Simulation summary

Calculations on VN2O7 in C2/m, monoclinic with r2SCAN+U+rVV10 yield an energy of formation of -1.0 eV/atom.
Calculations on Cu2RuS3 in C2/m with r2SCAN+rVV10 yield an energy of formation of -0.2 eV/atom.
With r²SCAN, we obtain for WNiRu in Amm2, orthorhombic an energy of formation of 0.0 eV/atom.
Calculations on HfV2Co in P4/nmm, tetragonal with r²SCAN yield an energy of formation of -0.1 eV/atom.
Calculations on PaMn2Al2 in I4/mmm with r²SCAN yield an energy of formation of -0.1 eV/atom.
With r²SCAN, we obtain for FeRh3O6 in R3, rhombohedral an energy of formation of -1.1 eV/atom.
With r²SCAN, we obtain for BeSiB2N4 in Pc, monoclinic an energy of formation of -1.3 eV/atom.
Calculations on La2ScGa6 in P-6m2, hexagonal with r²SCAN yield an energy of formation of -0.7 eV/atom.
Calculations on Cu5Si2 in P-42c, tetragonal with r²SCAN yield an energy of formation of 0.0 eV/atom.
Calculations on Li8TiP4 in P42mc, tetragonal with r²SCAN yield an energy of formation of -0.9 eV/atom.
Calculations on TiNb3PS5 in P21, monoclinic with r²SCAN yield an energy of formation of -1.3 eV/atom.
Calculations on GaGeBi2 in P-3m1, trigonal with r2SCAN+rVV10 yield an energy of formation of 0.1 eV/atom.